Calculated properties

PET-OMAD-S (machine-learned potential) predicts that the (11-20) surface of GaBSb2 (R3m) (8.0 Å film) has an E_surf of 0.52 J/m².
LDA predicts that a nanosheet of Janus PtSSe (P3m1, trigonal) (3 layers) has a cleavage energy E_cl of 0.45 J/m².
PET-OMAD-S (machine-learned potential) gives a TaW₃(0001) slab (R3̄m, rhombohedral) (5.6 Å film) an E_surf of 3.56 J/m².
PW91 gives LaAu₂Si₂ (I4/mmm, tetragonal) a density of electronic states g(E) within roughly 0.2 eV on either side of the Fermi level of 0.290 states/eV per atom.
revPBE gives ordered Sn₀.₀₆₂₅Ge₀.₀₆₂₅Si₀.₈₇₅ (Amm2, orthorhombic) (remark: doubtful) a conduction-band effective mass of 0.31 m_e.
PBE predicts that FePdSi₂ (P2₁, monoclinic) has a mean atomic volume of 12.5 A^3/atom.
r2SCAN gives a Pb₄SnS₅(010) slab (Immm, orthorhombic) (8.7 Å film) an electron affinity of 3.36 eV.
r²SCAN+D3(BJ) gives Cl substituting for S (site 3 of 3) in Hf2SnS6 (P-3m1) (1 in 24) (remark: doubtful) a net spin magnetization integrated over the cell of 0.177 μ_B and a maximum site-projected spin moment of 0.028 μ_B.
PBEsol+D3(BJ) predicts that the (0001) surface of trigonal Te (P3221) (21.9 Å film) (remark: doubtful) has an E_surf of 0.82 J/m².
PET-MAD-S 1.6 (machine-learned potential) gives Zr₈SiCN₆ (C2/m, monoclinic) an enthalpy of formation of -1.50 eV/atom.
SevenNet-l3i5 (machine-learned potential) gives ordered Al₀.₂₅Ga₀.₇₅Te₀.₂₅Se₀.₂₅S₀.₅ (P1, triclinic) a mean atomic volume of 26.9 A^3/atom.
LDA predicts that a CaGa₂(101̄0) slab (P6₃/mmc, hexagonal) (3.9 Å film) has a work function of 3.46 eV.
PBE predicts that InGaBAs₃ (P3m1, trigonal) has a density of electronic states g(E) within roughly 0.4 eV on either side of the Fermi level of 0.069 states/eV per atom.
PBE gives W₃Fe₃Ge₂ (Pmmm, orthorhombic) an enthalpy of formation of 0.17 eV/atom.
PBE predicts that Al₂NP (R3m, rhombohedral) has an enthalpy of formation of -0.66 eV/atom.
PBE predicts that LaRh₂As₂ (P4/nmm, tetragonal) has an enthalpy of formation of -0.95 eV/atom.